First-principles data

* Si(100)-(2×1), with one OH and one H on each dimer, and every OH on the same side of the row, F atom (bonded to Si; one of 2 alike) of intact adsorbed SiF2, coverage 0.85 per nm²: r²SCAN ΔSCF on r²SCAN+rVV10 geometries (remark: its lab check passed, but had no case like this; the surface is metastable, as it has a lower form; at best metastable, as a reacted form is lower) F 1s BE (vs. E$_{vac}$ of the adsorbate-free surface, one-point calibration to experiment) 689.84 eV
* rhodium silicide (space group Pnma): PBEsol on r²SCAN geometries formation energy -0.88 eV atom⁻¹ [expt.: RhSi (P213): formation enthalpy = -0.63312 eV/atom]
* Be-doped 4H-SiC (P6₃mc, 1.56% of C sites substituted, 7.6×10²⁰ cm⁻³), periodic array of neutral dopants, site beside 4 Si (quasi-cubic), at the undoped r2SCAN lattice, site symmetry 3m, no spin-orbit coupling: LAK on r²SCAN geometries (remark: not checked against measurements; another form is close in energy, and other methods may prefer it) v$_{VB}$/v$_{VB}$,0 after unfolding, at the one-hole-per-dopant energy 0.94, unfolded VB spectral weight retention at the one-hole-per-dopant level 77 %, share of the band on Be in the valence band at the level that one hole per dopant would reach 0.6 %, valence-band projection onto the replaced host atom prior to doping, at the Fermi level of one hole per dopant 1.1 %
* 3C-gallium phosphide, substitutional niobium impurity at the gallium site, net spin 1 μB at charge +1 and 2 μB at charge 0: HISS (remark: such values missed their lab check) photon energy of vertical emission on electron capture at charge +1, if radiative 1.83 eV, vertical optical ionization energy, electron to the conduction band, initial charge state 0 2.12 eV, vertical transition energy for radiative hole capture, initial charge state 0 0.43 eV, vertical photoionisation energy for hole release from charge state +1 0.71 eV
* a Ga vacancy near the interface of pseudomorphic Al0.5Ga0.5N on GaN(0001), 1.6 Å into the GaN from interface 2, the N face, (000-1), of GaN against Al0.5Ga0.5N, at a site bonded to 4 N: HSE06 (remark: one site in one model; a metastable level; the defect moves or rebonds away from this site; not converged with the cell's size; this method missed its lab check) +3/+2 CTL relative to the GaN VBM 1.03 eV, CTL (+3/+2) depth below the GaN CBM 2.18 eV, +3/+2 CTL relative to the Al$_{0.5}$Ga$_{0.5}$N VBM 1.34 eV, CTL (+3/+2) depth below the Al$_{0.5}$Ga$_{0.5}$N CBM 2.81 eV
* Zr(N(CH3)2)2 adsorbed on Al-terminated D023-ZrAl3(110): RPBE//rev-vdW-DF2 (remark: the same calculation in rev-vdW-DF2 missed its lab check) formation energy ΔE$_{f}$ with respect to solid zirconium and gaseous CH$_{4}$, NH$_{3}$ and H$_{2}$ 3.02 eV
* N_O defect near the interface between amorphous SiO$_{2}$ and the amorphous InGaZnO$_{4}$ beneath it, 2.5 Å into the amorphous InGaZnO4 from interface 1, at a site bonded to 1 Ga + 1 In + 1 Zn: TASK (remark: one site in one model; a metastable level in HSE06; the glass itself may hold the carrier; the same calculation in HSE06 missed its lab check) (0/-1) charge transition level above the VBM of amorphous InGaZnO$_{4}$ 0.87 eV
* a-Ga-Zn-O (cation ratio Ga:Zn = 1:5), O atom (bonded to 1 Ga and 3 Zn; 3.90 Å from the defect) at interstitial H (charge -1; as a hydroxyl; nearest metals Zn at 2.5 Å, Zn at 2.5 Å, Zn at 2.6 Å, Zn at 2.6 Å and Zn at 2.9 Å): LAK on r²SCAN geometries (remark: such values missed their lab check; a learned potential made the glass; it may ionize in a larger cell; metals trap two of the electrons, and in HSE06 such forms are almost never as stable as charge +1; includes a lasting rearrangement of the glass) electric quadrupole coupling constant C_Q of the O-17 nucleus -2.60 MHz
* Si-O bond-breaking step in wet etching of SiO$_{2}$ (modeled by the Si(OSiH$_{3}$)F$_{2}$-OSiH$_{3}$ cluster) by liquid water, 6 further explicit waters, in pure water, an alternative to the lowest path found, associative path: r²SCAN-D4/SMD//B3LYP-D4 (remark: this method missed its lab check) effective activation Gibbs energy at 25 °C (maximum rise above the lowest preceding minimum, reactants included) 39.5 kJ/mol
* In$_{2}$O$_{3}$ in the amorphous state, In atom (with a share of the trapped electrons; neighbours O at 2.16, 2.17, 2.18 and 2.26 Å; nearest metal In at 2.92 Å; 2.58 Å from the defect) at interstitial H (charge -1; as a hydroxyl; nearest metals In at 2.6 Å, In at 2.7 Å, In at 2.7 Å, In at 2.7 Å and In at 2.9 Å): r2SCAN (remark: a learned potential made the glass; it may ionize in a larger cell; metals trap two of the electrons, and in HSE06 such forms are almost never as stable as charge +1) sphere-projected s population difference for the same atom (defective minus defect-free) 0.12
* titanium disilicide (space group Cmcm), freestanding 1.78 nm thick membrane with (001) surface orientation, made, 10 atomic layers: r2SCAN relaxed d_1,2 (top layer = 1) 1.755 Å, relaxed d_2,3 (top layer = 1) 1.807 Å, relaxed d_3,4 (top layer = 1) 1.781 Å
* F on O's site in amorphous In-Ga oxide (In:Ga = 3:1), at an O site originally bonded to Ga at 1.89 Å, Ga at 1.98 Å, In at 2.15 Å, In at 2.45 Å, Fermi level at the conduction band minimum, against ½F2 and ½O2: r2SCAN (remark: a learned potential made the glass; not checked against measurements; one site in one model; includes a lasting rearrangement of the glass) formation energy of the defect in the +1 charge state -1.36 eV
* dissociation of adsorbed (CH$_{3}$)$_{3}$CNH$_{2}$ into adsorbed CH$_{3}$C(CH$_{2}$)(CH$_{3}$)NH$_{2}$ and H on Rh(111) at an EtCp precoverage of 1.9 nm⁻², 1.57 nm² cell: harmonic transition-state theory on optB88-vdW//rev-vdW-DF2 (remark: the same calculation in rev-vdW-DF2 missed its lab check on clean surfaces' barriers; may be too fast, as any rise to the separated fragments isn't counted) log10 of the forward rate constant in s⁻¹ at 200 °C 3.3, log10 of the forward rate constant in s⁻¹ at 300 °C 4.9, log10 of the forward rate constant in s⁻¹ at 400 °C 6.0
* wurtzite gallium nitride, iron-lithium pair (Fe$_{Ga}$–Li$_{Ga}$), charge +1, spin 3, about Cs symmetry, nucleus: Fe with 4 N at 1.84 to 1.95 Å, part of the defect and with the most spin: r²SCAN on HSE06 geometries (remark: transition-metal guests' couplings missed their lab check; may be spin-contaminated; the orbital term is left out, and may be large) isotropic component of the ⁵⁷Fe A tensor -6.99 MHz, ⁵⁷Fe dipolar hyperfine parameter A$_{dip}$ (A∥ = A$_{iso}$ + 2A_dip) -1.33 MHz
* Ge(111) surface with each topmost Ge atom bonded to one H atom, etch step (*Ge)GeH3 + HF(g) → *GeH + GeH3F(g) (HF breaking the last Ge-Ge back bond), 1.25 nm² cell: transition-state theory on HSE06-D3(BJ)//r²SCAN+rVV10 with a CCSD(T) cluster correction (remark: r2SCAN+rVV10 missed its lab check on barriers) log10(r/s⁻¹) for barrier crossing per vacant site from the gas at 1 Torr and 25 °C -30.0, log10(r/s⁻¹) for barrier crossing per vacant site from the gas at 1 Torr and 250 °C -16.0, log10(r/s⁻¹) for barrier crossing per vacant site from the gas at 1 Torr and 600 °C -8.5, log10 of the rate constant in s⁻¹ for passage from the adsorbed state through the TS at 25 °C -22.7
* loss of one H atom from adsorbed HCOOH to the Mo(110) surface, leaving HCOO* and H*, at a (CH$_{3}$)$_{3}$CN precoverage of 1.7 per nm², 1.75 nm² cell: RPBE//rev-vdW-DF2 (remark: the clean surface's cell may differ in width; further bonds break past the saddle) E$_{TS}$(covered) − E$_{TS}$(clean), both relative to the gas phase -0.09 eV